{"compound": "reaction Ti(CH3)Cl3(g) + 21/4 SiH3Cl(g) → TiSi2(s) + SiCl3CH3(g) + 3/4 SiHCl3(g) + 3/2 SiCl2(g) + 15/2 H2(g)", "method": "rev-vdW-DF2", "remark": "this method missed its lab check, putting depositions too far uphill", "ΔE_rxn (electronic) [eV]": 0.33, "Gibbs free energy change at 200 °C for gaseous reactants and products each at 1 bar [eV]": -2.01, "Gibbs free energy change at 300 °C for gaseous reactants and products each at 1 bar [eV]": -2.44, "Gibbs free energy change at 400 °C for gaseous reactants and products each at 1 bar [eV]": -2.88}
{"compound": "reaction 6 RhSi(s) + Si2H6(g) → 2 Rh3Si4(s) + 3 H2(g)", "method": "RPBE//rev-vdW-DF2", "remark": "not checked against measurements", "ΔE_rxn (electronic) [eV]": -0.25, "Gibbs free energy change at 200 °C for gaseous reactants and products each at 1 bar [eV]": -1.23, "Gibbs free energy change at 300 °C for gaseous reactants and products each at 1 bar [eV]": -1.41, "Gibbs free energy change at 400 °C for gaseous reactants and products each at 1 bar [eV]": -1.60}
{"compound": "reaction Ni(CH2CHCH2)Cp(g) + 23 Al(CH3)2Cl(g) → NiAl3(s) + 17/2 AlCp(g) + 23/2 Al(CH3)Cl2(g) + 71/2 H2(g)", "method": "RPBE//rev-vdW-DF2", "remark": "this method missed its lab check, putting depositions too far uphill", "ΔE_rxn (electronic) [eV]": 27.08, "Gibbs free energy change at 200 °C for gaseous reactants and products each at 1 bar [eV]": 8.18, "Gibbs free energy change at 300 °C for gaseous reactants and products each at 1 bar [eV]": 5.42, "Gibbs free energy change at 400 °C for gaseous reactants and products each at 1 bar [eV]": 2.60}
{"compound": "reaction 1/4 [CuCl]4(g) + 1/2 N2H4(g) → Cu(s) + 1/2 NHNH(g) + HCl(g)", "method": "r2SCAN+rVV10//rev-vdW-DF2", "remark": "this method missed its lab check, putting depositions too far uphill", "ΔE_rxn (electronic) [eV]": 0.54, "Gibbs free energy change at 200 °C for gaseous reactants and products each at 1 bar [eV]": -0.02, "Gibbs free energy change at 300 °C for gaseous reactants and products each at 1 bar [eV]": -0.11, "Gibbs free energy change at 400 °C for gaseous reactants and products each at 1 bar [eV]": -0.20}
{"compound": "the reaction 15/2 Cu(s) + Si2H6(g) → 1/2 Cu15Si4(s) + 3 H2(g)", "method": "r2SCAN+rVV10//rev-vdW-DF2", "remark": "not checked against measurements", "ΔE_rxn (electronic) [eV]": -1.32, "Gibbs free energy change at 200 °C for gaseous reactants and products each at 1 bar [eV]": -2.47, "Gibbs free energy change at 300 °C for gaseous reactants and products each at 1 bar [eV]": -2.68, "Gibbs free energy change at 400 °C for gaseous reactants and products each at 1 bar [eV]": -2.89}
{"compound": "reaction Mo(N(CH3)2)4(g) + 7/4 CH3OH(g) → Mo(s) + HN(CH3)2(g) + 7/4 CO(g) + 3/2 N2(g) + 6 CH4(g)", "method": "RPBE//rev-vdW-DF2", "remark": "this method missed its lab check, putting depositions too far uphill", "ΔE_rxn (electronic) [eV]": -3.82, "Gibbs free energy change at 200 °C for gaseous reactants and products each at 1 bar [eV]": -9.41, "Gibbs free energy change at 300 °C for gaseous reactants and products each at 1 bar [eV]": -10.44, "Gibbs free energy change at 400 °C for gaseous reactants and products each at 1 bar [eV]": -11.47}
{"compound": "reaction 2 Al(C2H5)3(g) + 1/2 [Cu(Me-amd)]2(g) → CuAl2(s) + CH3CHNCH3(g) + 6 C2H4(g) + HCN(g) + 7/2 H2(g)", "system": "Me-amd: N,N'-dimethylacetamidinate", "method": "optB88-vdW//rev-vdW-DF2", "remark": "this method missed its lab check, putting depositions too far uphill", "ΔE_rxn (electronic) [eV]": 6.38, "Gibbs free energy change at 200 °C for gaseous reactants and products each at 1 bar [eV]": -0.46, "Gibbs free energy change at 300 °C for gaseous reactants and products each at 1 bar [eV]": -1.66, "Gibbs free energy change at 400 °C for gaseous reactants and products each at 1 bar [eV]": -2.85}
{"compound": "the reaction 3 AlH(CH3)2(g) + CoCl2(g) → CoAl(s) + 2 AlH(CH3)Cl(g) + 1/2 H2(g) + 4 CH3(g)", "method": "rev-vdW-DF2", "remark": "this method missed its lab check, putting depositions too far uphill", "ΔE_rxn (electronic) [eV]": 1.70, "Gibbs free energy change at 200 °C for gaseous reactants and products each at 1 bar [eV]": 0.14, "Gibbs free energy change at 300 °C for gaseous reactants and products each at 1 bar [eV]": -0.12, "Gibbs free energy change at 400 °C for gaseous reactants and products each at 1 bar [eV]": -0.39}
{"compound": "the reaction WOF4(g) + 5 SiH3Cl(g) → WSi2(s) + 2 SiF2(g) + SiO(g) + 5 H2(g) + 5 HCl(g)", "method": "r2SCAN+rVV10//rev-vdW-DF2", "remark": "this method missed its lab check, putting depositions too far uphill", "ΔE_rxn (electronic) [eV]": 4.72, "Gibbs free energy change at 200 °C for gaseous reactants and products each at 1 bar [eV]": 0.29, "Gibbs free energy change at 300 °C for gaseous reactants and products each at 1 bar [eV]": -0.56, "Gibbs free energy change at 400 °C for gaseous reactants and products each at 1 bar [eV]": -1.41}
{"compound": "reaction MoH2Cp2(g) + 2 SiCl4(g) + 4 H2(g) → MoSi2(s) + 2 CpH(g) + 8 HCl(g)", "method": "r2SCAN+rVV10//rev-vdW-DF2", "remark": "this method missed its lab check, putting depositions too far uphill", "ΔE_rxn (electronic) [eV]": 5.16, "Gibbs free energy change at 200 °C for gaseous reactants and products each at 1 bar [eV]": 2.82, "Gibbs free energy change at 300 °C for gaseous reactants and products each at 1 bar [eV]": 2.32, "Gibbs free energy change at 400 °C for gaseous reactants and products each at 1 bar [eV]": 1.82}
{"compound": "reaction Ir(C2H4)2Cp(g) + 25/2 O3(g) → Ir(s) + 2 C2H4(g) + 5 CO2(g) + 25/2 O2(g) + 5/2 H2O(g)", "method": "optB88-vdW//rev-vdW-DF2", "remark": "this method missed its lab check, putting depositions too far uphill", "ΔE_rxn (electronic) [eV]": -43.62, "Gibbs free energy change at 200 °C for gaseous reactants and products each at 1 bar [eV]": -49.42, "Gibbs free energy change at 300 °C for gaseous reactants and products each at 1 bar [eV]": -50.66, "Gibbs free energy change at 400 °C for gaseous reactants and products each at 1 bar [eV]": -51.87}
{"compound": "the reaction RuCl2(CO)3(g) + 2 SiH(CH3)3(g) → Ru(s) + 2 SiCl(CH3)3(g) + 3 CO(g) + H2(g)", "method": "rev-vdW-DF2", "remark": "this method missed its lab check, putting depositions too far uphill", "ΔE_rxn (electronic) [eV]": 0.17, "Gibbs free energy change at 200 °C for gaseous reactants and products each at 1 bar [eV]": -1.85, "Gibbs free energy change at 300 °C for gaseous reactants and products each at 1 bar [eV]": -2.23, "Gibbs free energy change at 400 °C for gaseous reactants and products each at 1 bar [eV]": -2.60}
{"compound": "reaction Co(CO)4(g) + 4 SiH3Cl(g) → CoSi2(s) + 2 SiCl2(g) + 4 CO(g) + 6 H2(g)", "method": "RPBE//rev-vdW-DF2", "remark": "this method missed its lab check, putting depositions too far uphill", "ΔE_rxn (electronic) [eV]": 3.51, "Gibbs free energy change at 200 °C for gaseous reactants and products each at 1 bar [eV]": -0.99, "Gibbs free energy change at 300 °C for gaseous reactants and products each at 1 bar [eV]": -1.83, "Gibbs free energy change at 400 °C for gaseous reactants and products each at 1 bar [eV]": -2.66}
{"compound": "reaction 5 MoO2Br2(g) + 18 SiHCl3(g) + 18 H2(g) → Mo5Si3(s) + 5 SiBr2(g) + 10 SiO(g) + 54 HCl(g)", "method": "RPBE//rev-vdW-DF2", "remark": "this method missed its lab check, putting depositions too far uphill", "ΔE_rxn (electronic) [eV]": 52.73, "Gibbs free energy change at 200 °C for gaseous reactants and products each at 1 bar [eV]": 32.21, "Gibbs free energy change at 300 °C for gaseous reactants and products each at 1 bar [eV]": 28.10, "Gibbs free energy change at 400 °C for gaseous reactants and products each at 1 bar [eV]": 24.03}
{"compound": "reaction 3 Ir(acac)(CO)2(g) + 5/2 Si2H6(g) → Ir3Si5(s) + 3 CH3C(O)CHCCH2(g) + 3/2 CO2(g) + 9/2 CO(g) + 15/2 H2(g) + 3/2 H2O(g)", "system": "acac: acetylacetonate", "method": "r2SCAN+rVV10//rev-vdW-DF2", "remark": "this method missed its lab check, putting depositions too far uphill", "ΔE_rxn (electronic) [eV]": 2.17, "Gibbs free energy change at 200 °C for gaseous reactants and products each at 1 bar [eV]": -6.54, "Gibbs free energy change at 300 °C for gaseous reactants and products each at 1 bar [eV]": -8.16, "Gibbs free energy change at 400 °C for gaseous reactants and products each at 1 bar [eV]": -9.79}
{"compound": "reaction Rh(C2H4)2(acac)(g) + 43/4 O2(g) → Rh(s) + 7 CO2(g) + 2 CO(g) + 15/2 H2O(g)", "system": "acac: acetylacetonate", "method": "rev-vdW-DF2", "remark": "this method missed its lab check, putting depositions too far uphill", "ΔE_rxn (electronic) [eV]": -42.85, "Gibbs free energy change at 200 °C for gaseous reactants and products each at 1 bar [eV]": -45.86, "Gibbs free energy change at 300 °C for gaseous reactants and products each at 1 bar [eV]": -46.51, "Gibbs free energy change at 400 °C for gaseous reactants and products each at 1 bar [eV]": -47.15}
{"compound": "the reaction Ir(C2H4)2Cp(g) + AlI3(g) + 1/2 H2(g) → IrAl(s) + CpH(g) + 2 C2H4(g) + 3/2 I2(g)", "method": "rev-vdW-DF2", "remark": "this method missed its lab check, putting depositions too far uphill", "ΔE_rxn (electronic) [eV]": 0.81, "Gibbs free energy change at 200 °C for gaseous reactants and products each at 1 bar [eV]": -0.63, "Gibbs free energy change at 300 °C for gaseous reactants and products each at 1 bar [eV]": -0.92, "Gibbs free energy change at 400 °C for gaseous reactants and products each at 1 bar [eV]": -1.20}
{"compound": "the reaction TiCl4(g) + 14/3 Al(CH3)2Cl(g) + 7/2 H2(g) → TiAl(s) + 7/3 Al(CH3)Cl2(g) + 4/3 AlCl3(g) + 7 CH4(g)", "method": "optB88-vdW//rev-vdW-DF2", "remark": "this method missed its lab check, putting depositions too far uphill", "ΔE_rxn (electronic) [eV]": -3.97, "Gibbs free energy change at 200 °C for gaseous reactants and products each at 1 bar [eV]": -3.56, "Gibbs free energy change at 300 °C for gaseous reactants and products each at 1 bar [eV]": -3.58, "Gibbs free energy change at 400 °C for gaseous reactants and products each at 1 bar [eV]": -3.59}
{"compound": "reaction 4/3 IrAl(s) + IrCp(CO)2(g) → 2/3 Al2O3(s) + 7/3 Ir(s) + 23/4 C(s) + 5/4 CH4(g)", "method": "RPBE//rev-vdW-DF2", "remark": "this method missed its lab check, putting depositions too far uphill", "ΔE_rxn (electronic) [eV]": -5.38, "Gibbs free energy change at 200 °C for gaseous reactants and products each at 1 bar [eV]": -4.83, "Gibbs free energy change at 300 °C for gaseous reactants and products each at 1 bar [eV]": -4.72, "Gibbs free energy change at 400 °C for gaseous reactants and products each at 1 bar [eV]": -4.60}
{"compound": "reaction 3 Al3Ti(s) + Ti(N(CH3)2)2Cl2(g) → 2/3 AlCl3(s) + 2 AlN(s) + 4 TiC(s) + 19/3 Al(s) + 6 H2(g)", "method": "rev-vdW-DF2", "remark": "this method missed its lab check, putting depositions too far uphill", "ΔE_rxn (electronic) [eV]": -6.09, "Gibbs free energy change at 200 °C for gaseous reactants and products each at 1 bar [eV]": -9.66, "Gibbs free energy change at 300 °C for gaseous reactants and products each at 1 bar [eV]": -10.12, "Gibbs free energy change at 400 °C for gaseous reactants and products each at 1 bar [eV]": -10.59}
{"compound": "reaction Ru(cymene)(tmm)(g) → Ru(s) + 9 C(s) + 5 CH4(g)", "system": "cymene: p-cymene, tmm: trimethylenemethane", "method": "RPBE//rev-vdW-DF2", "remark": "this method missed its lab check, putting depositions too far uphill", "ΔE_rxn (electronic) [eV]": -4.86, "Gibbs free energy change at 200 °C for gaseous reactants and products each at 1 bar [eV]": -7.49, "Gibbs free energy change at 300 °C for gaseous reactants and products each at 1 bar [eV]": -7.97, "Gibbs free energy change at 400 °C for gaseous reactants and products each at 1 bar [eV]": -8.43}
{"compound": "the reaction 11 Al(C2H5)3(g) + 2 Ta(CH3)3Cl2(g) → Ta2Al(s) + 6 Al(C2H5)2(CH3)(g) + 4 Al(C2H5)2Cl(g) + 13/2 C2H4(g) + 13/2 C2H6(g)", "method": "optB88-vdW//rev-vdW-DF2", "remark": "this method missed its lab check, putting depositions too far uphill", "ΔE_rxn (electronic) [eV]": -1.98, "Gibbs free energy change at 200 °C for gaseous reactants and products each at 1 bar [eV]": -8.83, "Gibbs free energy change at 300 °C for gaseous reactants and products each at 1 bar [eV]": -10.18, "Gibbs free energy change at 400 °C for gaseous reactants and products each at 1 bar [eV]": -11.50}
{"compound": "NbSi2(s) formation via Nb(CH3O)5(g) + 2/3 Si3H8(g) → NbSi2(s) + 5 CO(g) + 61/6 H2(g)", "method": "RPBE//rev-vdW-DF2", "remark": "this method missed its lab check, putting depositions too far uphill", "ΔE_rxn (electronic) [eV]": 8.09, "Gibbs free energy change at 200 °C for gaseous reactants and products each at 1 bar [eV]": -1.88, "Gibbs free energy change at 300 °C for gaseous reactants and products each at 1 bar [eV]": -3.55, "Gibbs free energy change at 400 °C for gaseous reactants and products each at 1 bar [eV]": -5.23}
{"compound": "the reaction [RhCl(CO)2]2(g) → 2 Rh(s) + 2 C(s) + 2 CO2(g) + Cl2(g)", "method": "r2SCAN+rVV10//rev-vdW-DF2", "remark": "this method missed its lab check, putting depositions too far uphill", "ΔE_rxn (electronic) [eV]": 0.11, "Gibbs free energy change at 200 °C for gaseous reactants and products each at 1 bar [eV]": -0.77, "Gibbs free energy change at 300 °C for gaseous reactants and products each at 1 bar [eV]": -0.95, "Gibbs free energy change at 400 °C for gaseous reactants and products each at 1 bar [eV]": -1.11}
{"compound": "the reaction 13/2 RhSi(s) + Rh(acac)(CO)2(g) → 3/2 Rh5Si3(s) + 2 SiO2(s) + 21/4 C(s) + 7/4 CH4(g)", "system": "acac: acetylacetonate", "method": "r2SCAN+rVV10//rev-vdW-DF2", "remark": "this method missed its lab check, putting depositions too far uphill", "ΔE_rxn (electronic) [eV]": -11.58, "Gibbs free energy change at 200 °C for gaseous reactants and products each at 1 bar [eV]": -11.40, "Gibbs free energy change at 300 °C for gaseous reactants and products each at 1 bar [eV]": -11.36, "Gibbs free energy change at 400 °C for gaseous reactants and products each at 1 bar [eV]": -11.30}
{"compound": "reaction 2 Co(EtCp)2(g) + 9/2 [Al(N(CH3)2)3]2(g) + 49/2 H2(g) → Co2Al9(s) + 27 CH3NCH2(g) + 28 CH4(g)", "method": "rev-vdW-DF2", "remark": "this method missed its lab check, putting depositions too far uphill", "ΔE_rxn (electronic) [eV]": 14.90, "Gibbs free energy change at 200 °C for gaseous reactants and products each at 1 bar [eV]": -6.16, "Gibbs free energy change at 300 °C for gaseous reactants and products each at 1 bar [eV]": -10.64, "Gibbs free energy change at 400 °C for gaseous reactants and products each at 1 bar [eV]": -15.01}
{"compound": "reaction 11/4 IrSi(s) + IrF6(g) → 5/4 Ir3Si(s) + 3/2 SiF4(g)", "method": "RPBE//rev-vdW-DF2", "remark": "this method missed its lab check, putting depositions too far uphill", "ΔE_rxn (electronic) [eV]": -11.08, "Gibbs free energy change at 200 °C for gaseous reactants and products each at 1 bar [eV]": -11.34, "Gibbs free energy change at 300 °C for gaseous reactants and products each at 1 bar [eV]": -11.39, "Gibbs free energy change at 400 °C for gaseous reactants and products each at 1 bar [eV]": -11.45}
{"compound": "reaction NiCp2(g) + 3 SiH2I2(g) → NiSi2(s) + SiI2(g) + 5 C2H2(g) + 2 H2(g) + 2 HI(g) + 2 I(g)", "method": "rev-vdW-DF2", "remark": "this method missed its lab check, putting depositions too far uphill", "ΔE_rxn (electronic) [eV]": 14.34, "Gibbs free energy change at 200 °C for gaseous reactants and products each at 1 bar [eV]": 8.46, "Gibbs free energy change at 300 °C for gaseous reactants and products each at 1 bar [eV]": 7.35, "Gibbs free energy change at 400 °C for gaseous reactants and products each at 1 bar [eV]": 6.24}
{"compound": "the reaction 2 [AlI3]2(g) + 1/2 [ScI3]2(g) + 6 H2(g) → Al3Sc(s) + AlI3(g) + 12 HI(g)", "method": "r2SCAN+rVV10//rev-vdW-DF2", "remark": "this method missed its lab check, putting depositions too far uphill", "ΔE_rxn (electronic) [eV]": 14.10, "Gibbs free energy change at 200 °C for gaseous reactants and products each at 1 bar [eV]": 10.48, "Gibbs free energy change at 300 °C for gaseous reactants and products each at 1 bar [eV]": 9.81, "Gibbs free energy change at 400 °C for gaseous reactants and products each at 1 bar [eV]": 9.17}
{"compound": "reaction Co(iPr-dad)2(g) + SiHCl3(g) → CoSi(s) + 2 CH3CN(g) + C2H4(g) + 5 C2H2(g) + 2 H2(g) + 3 HCl(g) + 2 NH3(g)", "system": "iPr-dad: 1,4-diisopropyl-1,4-diazabutadiene", "method": "optB88-vdW//rev-vdW-DF2", "remark": "this method missed its lab check, putting depositions too far uphill", "ΔE_rxn (electronic) [eV]": 16.78, "Gibbs free energy change at 200 °C for gaseous reactants and products each at 1 bar [eV]": 5.70, "Gibbs free energy change at 300 °C for gaseous reactants and products each at 1 bar [eV]": 3.70, "Gibbs free energy change at 400 °C for gaseous reactants and products each at 1 bar [eV]": 1.70}
{"compound": "reaction Ir(EtCp)(cod)(g) + SiCl4(g) + 9/2 H2(g) → IrSi(s) + cyclo[C(CHCH3)CHCHCHCH](g) + 2 C2H4(g) + C2H2(g) + 2 CH4(g) + 4 HCl(g)", "system": "cod: 1,5-cyclooctadiene", "method": "optB88-vdW//rev-vdW-DF2", "remark": "this method missed its lab check, putting depositions too far uphill", "ΔE_rxn (electronic) [eV]": 3.76, "Gibbs free energy change at 200 °C for gaseous reactants and products each at 1 bar [eV]": 0.39, "Gibbs free energy change at 300 °C for gaseous reactants and products each at 1 bar [eV]": -0.32, "Gibbs free energy change at 400 °C for gaseous reactants and products each at 1 bar [eV]": -1.02}
{"compound": "the reaction Ni(tmeda)Cl2(g) + [Al(CH3)3]2(g) → Ni(s) + 2 Al(CH3)2Cl(g) + tmeda(g) + C2H2(g) + 2 H2(g)", "system": "tmeda: tetramethylethylenediamine", "method": "r2SCAN+rVV10//rev-vdW-DF2", "remark": "this method missed its lab check, putting depositions too far uphill", "ΔE_rxn (electronic) [eV]": 3.53, "Gibbs free energy change at 200 °C for gaseous reactants and products each at 1 bar [eV]": 0.00, "Gibbs free energy change at 300 °C for gaseous reactants and products each at 1 bar [eV]": -0.62, "Gibbs free energy change at 400 °C for gaseous reactants and products each at 1 bar [eV]": -1.24}